Formula; Space group; Theory; Remark; Formation energy from the elements [eV per atom]; observed
Sn5Ge4Si3; Cm; PET-OMat-S (machine-learned potential); -; 0.13; -
Sr2Ag3In; Cm; r2SCAN meta-GGA; -; -0.35; -
Ba2Sr2Ca4Si3Ge; I4mm; DFT (PBEsol); -; -0.48; -
Sr2Au2CoO2S2; I4/mmm; r2SCAN meta-GGA; -; -1.39; -
Cu3PSe4; P-43m; DFT-LDA; -; -0.12; -
MgGa2; P6/mmm; r2SCAN-L; -; -0.05; MgGa2 (phase not stated): formation enthalpy -27.72 kJ/mol, or -0.09575 eV/atom (derived from measured fusion and liquid mixing enthalpies, fusion and mixing calorimetry)
Co2Ni2GaHg3; Fmmm; rev-vdW-DF2; doubtful: it includes the strain energy of another functional's geometry; 0.23; -
La3CuAl3Si2; P-62m; r2SCAN meta-GGA; -; -0.58; -